compound & space group & theory & remark & result \\
\hline
C4O2Ti9 & P-3c1 & r²SCAN & - & first-neighbor distance r(Ti–C) 2.09 angstrom; first-neighbor distance r(Ti–O) 2.13 angstrom \\
intermetallic Y2Co5Ni5 & Pmmm & r²SCAN & - & Y 4d PDOS at E_F (states/eV/Y atom) 0.35; Co 3d PDOS at E_F (states/eV/Co atom) 0.82; Ni 3d PDOS at E_F (states/eV/Ni atom) 0.45 \\
Ta3WIr4 & Pmmm & r²SCAN & - & average volume of tantalum atoms by Bader partitioning 12.5 Å^3; average volume of tungsten atoms by Bader partitioning 13.9 Å^3; average volume of iridium atoms by Bader partitioning 18.3 Å^3 \\
Li2CdPuCl8 (lithium cadmium plutonium chloride) & P2/m & r²SCAN+U & - & local magnetic moment on Pu 3.86 μB \\
AuAlS2 (gold aluminum sulfide) & Pccm & HSE & - & computed E_gap 2.07 eV \\
NaMg2(SeO3)2(OH) & Pnma & r²SCAN shifted to the HSE06 gap & - & long-wavelength refractive index 1.71; high-frequency relative permittivity 2.92; RI at 589 nm 1.73; birefringence Δn at long wavelengths 0.065; optical birefringence at 589 nm 0.070; Abbe number (ν_d) 43 \\
LuYS3 (lutetium yttrium sulfide) & Cmcm & r²SCAN & - & formation energy per atom -2.35 eV per atom \\
intermetallic La4YSn3 & I4/mcm & r²SCAN & - & EFG tensor eigenvalue V_zz for La -10.2 ×10²¹ V/m²; asymmetry parameter η of the La EFG tensor 0.58; unsigned quadrupole coupling constant (QCC) of La 50.8 MHz; highest La NQR frequency 10.5 MHz; EFG tensor eigenvalue V_zz for Y 3.28 ×10²¹ V/m²; asymmetry parameter η of the Y EFG tensor 0.00 \\
HfZrPdAg & P4mm & r²SCAN & - & unsigned quadrupole coupling constant (QCC) of Zr 15.6 MHz; highest Zr NQR frequency 4.67 MHz; EFG tensor eigenvalue V_zz for Pd -8.43 ×10²¹ V/m²; asymmetry parameter η of the Pd EFG tensor 0.00; unsigned quadrupole coupling constant (QCC) of Pd 135 MHz; highest Pd NQR frequency 40.4 MHz \\
intermetallic Y3Pt7Ga4 & C2/m & r²SCAN & - & ρλ product along the least favorable axis 32.4 ×10⁻¹⁶ Ω m² \\
Al2Ir2NiTi2V & P-4m2 & r²SCAN & - & net spin moment 0.00 μB/atom \\
intermetallic Nb3W5 & Im-3m & r²SCAN & - & G 103 GPa; Young's modulus (Y) 273 GPa; Poisson's ratio (μ) 0.33; density ρ 15 g cm⁻³; inverse volume compressibility 266 GPa; universal anisotropy index A^U 0.25 \\
FrH5N2 & Pnma & r²SCAN shifted to the HSE06 gap & - & direct absorption onset at α = 1 μm⁻¹ 3.56 eV; computed absorption onset energy minus bandgap 0.10 eV; direct absorption onset at α = 10 μm⁻¹ 5.50 eV; α_dir(589 nm) 0.00 per μm; theoretical maximum power conversion efficiency of a 0.5 μm thick solar cell from direct absorption 1.0 % \\
intermetallic Ba12SrAg6 & Im-3 & r²SCAN & - & volume 48.3 Å³/atom \\
intermetallic RhPt6Cu2 & P42/mnm & r²SCAN & - & EFG tensor eigenvalue V_zz for Rh -3.51 ×10²¹ V/m²; asymmetry parameter η of the Rh EFG tensor 0.50; EFG tensor eigenvalue V_zz for Cu -0.19 ×10²¹ V/m²; asymmetry parameter η of the Cu EFG tensor 0.21; unsigned quadrupole coupling constant (QCC) of Cu 1.01 MHz; highest Cu NQR frequency 0.509 MHz \\
CoF5FrOTi & Imma & HSE & - & computed direct gap E_g^dir 3.63 eV; computed band-gap energy (incl. SOC) 3.62 eV \\
intermetallic YHfCu & I4/mmm & r²SCAN & - & electronic DOS at the Fermi energy 0.38 per eV per atom \\
intermetallic Sc4IrCu2In & R-3m & r²SCAN & - & formation energy per atom -0.57 eV per atom \\
intermetallic Ti3Ga7 & C2/m & r²SCAN & - & stiffness matrix element C46 -1.5 GPa \\
La4InAl & C2/m & r²SCAN & - & minimum La–La interatomic distance 3.24 angstrom; first-neighbor distance r(La–Al) 3.33 angstrom; first-neighbor distance r(La–In) 3.42 angstrom \\
MnInAlS4 (manganese indium aluminum sulfide) & I-4 & r²SCAN & - & first-neighbor distance r(Al–S) 2.27 angstrom; first-neighbor distance r(Mn–S) 2.43 angstrom; first-neighbor distance r(In–S) 2.48 angstrom \\
intermetallic Ba4Sr2Ca5 & C2/m & r²SCAN & - & volume 54.0 Å³/atom \\
TaTe4 (tantalum tetratelluride) & P4/ncc & r²SCAN+rVV10 & metallic, and in good metals electrons carry most of the heat & ratio of bulk to shear moduli (K/G) 1.64; speed of longitudinal sound waves 3.16 km/s; transverse acoustic velocity 1.83 km/s; average speed of sound 2.03 km/s; Debye temperature θ_D 196 K; glass limit of κ_lat 0.40 W/mK \\
Ca2CuAu4Si3 & P-4m2 & r²SCAN & - & electron occupation of the 3d subshell per copper atom 9.8; occupied Cu 3d band center relative to the Fermi level -2.64 eV; electron occupation of the 5d subshell per gold atom 9.6; occupied Au 5d band center relative to the Fermi level -5.62 eV; electron occupation of the 3p subshell per silicon atom 3.4; occupied Si 3p band center relative to the Fermi level -3.56 eV \\